DFT results

PBEsol predicts that ordered CdS$_{0.5}$Se$_{0.5}$ (space group P3m1) has a mean electron mass of 0.08 m_e.